Calculated properties

With r2SCAN meta-GGA, we obtain for an O atom (bonded to 1 In and 2 Ga; 2.97 Å from the defect) at interstitial H (charge -1; as a hydroxyl; nearest metals Ga at 2.4 Å, Ga at 2.5 Å, Ga at 2.8 Å, In at 2.9 Å and In at 3.2 Å) in indium gallium oxide (amorphous, 1 In per 2 Ga) (remark: not checked against measurements; a learned potential made the glass; metals trap two of the electrons, and in HSE06 such forms are almost never as stable as charge +1; includes a lasting rearrangement of the glass; without the cell's charged background, about 0.2 eV higher per unit of positive charge; with the core hole its sign may differ) a ΔEB(O 1s, initial state) with respect to the pristine-film O average of 0.12 eV and a change in the atom's initial-state O 1s binding energy on introducing the defect of 0.01 eV.
With HSE06 hybrid DFT, we obtain for a complex of phosphorus substituting for carbon and vanadium substituting for silicon in 4H-carborundum [P63mc] (4H polytype, charge 0, spin 1, on the quasi-cubic site of C and the quasi-cubic site of Si, about C3v symmetry, nucleus: P with 3 Si at 2.15 to 2.16 Å and 1 V at 2.28 Å, part of the defect, 2.28 Å from the atom with the most spin) (remark: the isotropic part lacks core polarization) a smallest-magnitude principal value of the ³¹P hyperfine tensor of -73.1 MHz, an intermediate-magnitude principal value of the ³¹P hyperfine tensor of -73.1 MHz and a largest-magnitude principal value of the ³¹P hyperfine tensor of -74.7 MHz.
With PBEsol on rescaled r2SCAN geometries, we obtain for an extra Cl atom in amorphous W2N (in one cell, at the highest saddle of the easiest endless path, with nearby atoms W 2.40, W 2.47, W 2.49, N 2.57, W 2.57, N 2.62, N 2.66, W 2.71, W 2.95 Å away, without zero-point energy) (remark: not checked against measurements; the glass itself settled at a saddle, which makes this unsure; a most stable site has a host atom moved to another place, and a lower one may have been missed; for H in metallic glasses such barriers are mostly above the measured ones; a learned potential made the glass) an activation energy for diffusion Qd of 3.62 eV.
Calculations on the reaction Rh(Me-amd)(CO)2* → Rh(Me-amd)(CO)* + CO* on Rh(111) precovered with 10.2 O per nm² (1.57 nm² cell, Me-amd: N,N'-dimethylacetamidinate) with rev-vdW-DF2 yield a Rh-C bond length in the transition state (breaking bond) of 2.66 Å, an absolute value of the transition-state imaginary frequency, frozen slab of 184 cm⁻¹, a net Bader charge of the adsorbate at the transition state of 0.71 e and a ΔZPE‡ (forward) of -0.03 eV.
With DFT (PBEsol), we obtain for layered hexagonal (held flat) AlN with Mg on 16.7% of the cation sites and Zr on 16.7% of the cation sites (clamped to the wurtzite phase's (0001) plane at +3% biaxial strain, one quasi-random Al32Mg8Zr8N48 cell) (remark: not checked against measurements) an energy difference from the wurtzite film, E − E_film(wurtzite) of 61.5 meV per formula unit.
Calculations on the reaction O-AlMeCl* + NH2 → O-AlCl(CH2)* + NH3 (hydrogen abstraction by a radical; following O-H* + AlMe2Cl → O-AlMeCl* + CH4; the grafted Al is bonded to one O and one OH of the surface) on (101) surface of α-cristobalite SiO2 with 4.9 Q³ silanols per nm² (calculated in a cell of 1.63 square nanometers) with rev-vdW-DF2//r2SCAN+rVV10 (remark: not checked against measurements; a lower path may exist; depends by tenths of an eV on whether the radical is hydrogen-bonded; depends on whether the radical takes a hydrogen bond) yield an E(TS) − E(adsorbed reactants) of 0.13 eV, an energy of the transition state with respect to the infinitely separated reactants of 0.03 eV and a reverse barrier height measured from the adsorbed product state of 0.49 eV.
Calculations on a complex of nitrogen substituting for oxygen and yttrium substituting for hafnium in hafnium(IV) silicate (HfSiO4) [I41/amd] (charge 0, spin 1, about Cs symmetry, nucleus: O with 1 Si at 1.58 Å, 1 Hf at 2.13 Å and 1 Y at 2.38 Å, 2.61 Å from the atom with the most spin) with r2SCAN on HSE06 geometries (remark: in a test radical the isotropic part was over 25% off the all-electron value) yield an isotropic hyperfine parameter a for ¹⁷O of -3.71 MHz and an electron–nuclear dipolar coupling constant T for ¹⁷O (A∥ = A_iso + 2T) of -3.07 MHz.
With optB88-vdW//rev-vdW-DF2, we obtain for CH3OH* on hfac-precovered Ru(0001) (1.3 hfac/nm²) (1.59 nm² cell, hfac: hexafluoroacetylacetonate) (remark: the same calculation in rev-vdW-DF2 missed its lab check on clean surfaces; the clean surface's cell may differ in width) a ΔE_ads relative to the clean surface (positive = weaker adsorption) of -0.46 eV.
Calculations on GaMe3 adsorbed on bare monoclinic ZrO2(001) (0.93 intact molecules per nm²) with r2SCAN+rVV10 (remark: the surface is metastable, as it has a lower form) yield a net charge of the adsorbed species by Bader partitioning of 0.01 e and an adsorption-induced vacuum level shift of -0.23 eV.
Calculations on the gas-phase insertion MoCp2Cl2 + SiH2 → Mo(SiH2Cl)Cp2Cl with ωB97M-V//ωB97X-D3(BJ) (remark: this method missed its lab check on activation energies; spin-contaminated) yield an activation enthalpy at 298 K relative to the separated reactants on the singlet surface of -25.1 kJ mol⁻¹.
Calculations on H diffusion toward the bulk at the Mo(111) surface (1.9 H/nm², most stable surface site → most stable subsurface site within the top 2.15 Å) with rev-vdW-DF2 (remark: this method missed its lab check; run without spin, though it may be magnetic) yield an overall energy barrier without zero-point correction of 1.47 eV, a ZPE correction to the activation energy of 0.04 eV and a prefactor of the rate constant at 300 °C of 5.5e+12 s⁻¹.
With one-shot HSE06 on r2SCAN+rVV10 orbitals and geometries, we obtain for a free-standing (111) film of 5 cation layers cut from polar orthorhombic (Pca21) HfO2 (polar axis c, with 1 × (3 O replaced by 2 N) on each face per 45 Å² cell) (remark: not checked against measurements; the k-mesh can miss a band edge) an ionization potential of the positively poled surface of 5.21 eV, an electron affinity (positive polarization face) of 1.60 eV, an electron affinity of the negative polar surface of 3.09 eV and a computed bandgap energy (counting any surface states) of 3.62 eV.
With HSE06 hybrid DFT, we obtain for a complex of germanium at a substitutional site and nitrogen at a substitutional site in diamond cubic elemental silicon (spin magnetic moments of 1 and 0 μB in charge states 0 and -1, respectively) (remark: such values missed their lab check) an emission bandwidth at 0 K for hole capture by a center of charge -1 of 0.18 eV.
Calculations on the transition state of the gas-phase ligand exchange Rh(acac)(cod) + BCl3 → Rh(cod)Cl + BCl2OC(CH3)(CHC(CH3)(O)) (singlet path, step 2 of 2; acac: acetylacetonate, cod: 1,5-cyclooctadiene) with ωB97X-D3(BJ) yield a scissile Rh–O bond distance of 2.12 Å, a rhodium-oxygen bond order from Mayer analysis for the bond that the reaction breaks of 0.26, a scissile B–Cl bond distance of 2.63 Å, a boron-chlorine bond order from Mayer analysis for the bond that the reaction breaks of 0.25, a rhodium–chlorine distance for the bond that the reaction forms of 2.37 Å and a MBO of the Rh–Cl bond that forms in the reaction of 0.62.
With DD-RSH-CAM, we obtain for gold substituting for aluminum in Al3YN4 [Cm] (ordered-alloy cell, site 2a, N coordination number 4, mean interatomic distance to these N atoms 1.96 Å) (remark: spin-orbit coupling matters here, and is left out; less sure for a partly filled d or f shell; a charge may not be stable) a trap level Et − Ev (2-/4-) of 4.20 eV and a trap depth Ec − Et (2-/4-) of 0.06 eV.
With B3LYP-D4/C-PCM, we obtain for the fourth transition structure for aqueous-phase cleavage of Si-O in Si(OSiH3)F2-OSiH3 by HF2⁻ ion, as a cluster model of SiO2 (4 further explicit waters, etchant at 1 mol/L, associative path; at this point: Si-O breaks) a Si(central)–O(leaving) bond length of 2.580 Å and a modulus of the imaginary frequency ωi of 67 cm⁻¹.
Calculations on the gas-phase ligand exchange TiH(N(CH3)2)2Cl + SiH4 → TiH2(N(CH3)2)2 + SiH3Cl with r2SCAN-D4 on a saddle from the learned potential OrbMol-v2 (remark: not checked against measurements; DFT didn't confirm this saddle) yield a ΔEel(separated reactants → TS) for step 2 of 2 on the singlet potential energy surface of 105.1 kJ mol⁻¹.
With r2SCAN+rVV10, we obtain for elemental phosphorus (P) [Cmce] (black-phosphorus type, lattice parameters a < c < b, tensile strain along [010] with other stresses relaxed) a transverse strain perpendicular to the loading direction and to [100] at 1% tensile strain of 0.1 %, a transverse strain perpendicular to the loading direction and to [100] at 2.5% tensile strain of 0.2 % and a transverse strain perpendicular to the loading direction and to [100] at 5% tensile strain of 0.5 %.
Calculations on an O vacancy holding one H (charge 0; as H on metal; the missing O was bonded to 2 In and 1 Ga; nearest metals Ga at 1.8 Å, In at 2.4 Å, In at 2.5 Å, Ga at 3.1 Å and Zn at 3.2 Å) in amorphous phase of In-Ga-Zn-O with 3:1:2 cation stoichiometry with HSE06 hybrid DFT (remark: not checked against measurements; a learned potential made the glass; it may ionize in a larger cell) yield an Eq − ½(E_(q−1) + E_(q+1)) (> 0: charge state q never stable) of 1.19 eV.
Calculations on the recoil ejection of AlF from the surface of pristine Al(111) after an uptake of 10.9 F atoms nm⁻² (single trajectory, 8.323 eV kick to the whole AlF group along the outward normal (4 Al-F surface bonds, Al 1.55 Å below the topmost atom), 0.83 nm² cell at 0 K, fragment taken as the kicked atoms with the ligands they carried, less any lost on the way) with r2SCAN molecular dynamics yield a height gained by the departing fragment at t = 152.04 fs of 3.53 Å and a height gained by the departing fragment at t = 194.54 fs of 4.03 Å.
With r2SCAN meta-GGA, we obtain for O_i near the a-HfO2/a-In3GaZn2O8 interface (depth 0.5 Å in a-In3GaZn2O8 from interface 2, q = 0: 1 Hf, 1 O and 2 Zn neighbours, q = -2: 2 Hf and 1 Zn neighbours) (remark: one site in one model; one charge is only metastable; the glass itself may hold the carrier; includes a wider rearrangement of the stack; the defect moves or rebonds away from this site; the same calculation in HSE06 missed its lab check) an E(0/-1) − EV, with EV of amorphous In3GaZn2O8 of 1.84 eV and an E(-1/-2) − EV, with EV of amorphous In3GaZn2O8 of -0.42 eV.
Calculations on a complex of a boron-on-nitrogen antisite defect and a boron-on-nitrogen antisite defect in h-boron nitride [P63/mmc] (at the measured lattice, charge +1, spin 1/2, about Cs symmetry, nucleus: N with 3 B at 1.33 to 1.44 Å, 2.73 Å from the atom with the most spin) with r2SCAN on HSE06 geometries (remark: in a test radical the isotropic part was over 25% off the all-electron value) yield a ¹⁴N isotropic hyperfine coupling constant of 5.44 MHz and a nitrogen-14 anisotropic hyperfine parameter (A∥ − a)/2 of 5.11 MHz.
Calculations on a surface Ga atom (bonded to 3 As, and to Cl of the adsorbate; 0.6 Å below the adsorbate-free surface's top heavy atom) beside intact adsorbed HfCl4 on bare In0.5Ga0.5As(110) (coverage 0.69 per nm²) with HSE06 ΔSCF on r2SCAN+rVV10 geometries (remark: its lab check passed, but had no case like this; the alloy is an ordered stand-in; its calibration, in a metal, may not carry over) yield a BE(Ga 2p3/2) relative to E_vac of the surface prior to adsorption (single-line experimental calibration) of 1121.88 eV.
With DFT (PBEsol), we obtain for a single H adatom on clean AlN(10-10) (remark: not checked against measurements) an adatom adsorption energy E_ads (gas-phase atom as zero, negative if bound) of -2.533 eV.
With B3LYP-D4/C-PCM, we obtain for the third transition state in the aqueous cleavage of the Si-O bond of Si(OH)3-OB(OH)3⁻ (a cluster model of borosilicate glass) by water (helped by NH3) (3 further explicit waters, etchant at 1 mol/L, associative path; at this point: Si-O breaks) a Si(central)–O(leaving) bond length of 2.276 Å and a modulus of the imaginary frequency ωi of 131 cm⁻¹.
Calculations on F-43m InAs containing 5.6×10²⁰ cm⁻³ of Y_In defects (3.12% of In sites) (periodically arranged neutral impurities, cell dimensions from r2SCAN+rVV10 for the undoped crystal, no spin-orbit interaction) with LAK on r2SCAN geometries (remark: not checked against measurements) yield an EV(doped) − EV(undoped) with the host cores aligned of -0.063 eV, a spectral weight PKm(k) of the valence band edge state of 97 %, an Y character of the VBM of 2.2 %, an energy shift of the bottom of the conduction band on doping, with the cores of the host atoms lined up of 0.078 eV, an unfolded spectral weight of the conduction band minimum of 94 % and an atom-projected weight of Y at the conduction band edge EC of 0.4 %.
With r2SCAN ΔSCF on r2SCAN+rVV10 geometries, we obtain for a Si atom (in C4H12NSi; bonded to 2 H and N, and to O of the surface) of the adsorbed product of the step O-H* + SiH2(NEt2)2 → O-SiH2(NEt2)* + HNEt2 on hydroxylated (111) surface of bixbyite-type In2O3 with a bridging OH coverage of 3.4 nm⁻² (0.56 nm⁻² coverage) (remark: not checked against measurements; the product may have lower forms) a silicon 2p3/2 core-level binding-energy shift relative to gas-phase BDEAS Si bonded to 2 H and 2 N of -0.88 eV, an initial-state part of the Si 2p3/2 shift (relative to Si bonded to 2 H and 2 N in gaseous SiH2(NEt2)2) of 0.10 eV and a final-state (screening) part of the Si 2p3/2 shift (relative to Si bonded to 2 H and 2 N in gaseous SiH2(NEt2)2) of -0.98 eV.
With B3LYP-D4/C-PCM, we obtain for the intermediate in the aqueous oxidation of the Ge-Si bond of GeH2-Si on an edge of a ten-atom cage cut from silicon and capped with H, as on a (100) face, with Si elsewhere (a cluster model of SiGe) by H2O2 (3 further explicit waters, etchant at 1 mol/L, multistep oxidation; at this point: with the bond whole) a Ge(central)–Si(leaving) bond length of 2.581 Å.
Calculations on an O atom (bonded to 1 In, 1 Ga and 1 Zn; 3.02 Å from the defect) at an O vacancy (charge 0; the missing O was bonded to 2 In and 2 Zn; nearest metals In at 1.3 Å, Zn at 2.1 Å, In at 2.4 Å, Zn at 3.1 Å and Zn at 3.1 Å) in amorphous phase of In-Ga-Zn-O with 2:1:3 cation stoichiometry with r2SCAN meta-GGA (remark: not checked against measurements; a learned potential made the glass; with the core hole its sign may differ) yield a ΔEB(O 1s, initial state) with respect to the pristine-film O average of -0.13 eV and a change in the atom's initial-state O 1s binding energy on introducing the defect of 0.20 eV.
With PBE0-D3(BJ)//ωB97X-D3(BJ), we obtain for the gas-phase ligand exchange ZrH2Cl2 + BH3 → ZrH3Cl + BH2Cl (remark: not checked against measurements) an enthalpy of reaction at 298 K of 117.1 kJ mol⁻¹.
With r2SCAN on HSE06 geometries, we obtain for a complex of scandium substituting for hafnium and a vacancy on the oxygen sublattice in ordered Hf0.5Zr0.5O2 [Pc] (polar orthorhombic phase, Hf and Zr in alternate (001) planes, charge 0, spin 1/2, on the O site with 2 Hf and 1 Zr at a mean 2.11 Å, about C1 symmetry, nucleus: O with 2 Hf at 2.09 to 2.34 Å and 2 Zr at 2.18 to 2.22 Å, 2.22 Å from the atom with the most spin) (remark: the sign means little, as η is near 1) a ¹⁷O quadrupolar coupling constant CQ of -1.06 MHz.
With optB88-vdW//rev-vdW-DF2, we obtain for the reaction Ta(NH2)(Cp)* → Ta(NH2)* + (Cp)* on N-terminated ε-TaN(10-11) (remark: this method puts whole depositions too far uphill) a ΔrE for separately adsorbed species of 0.73 eV.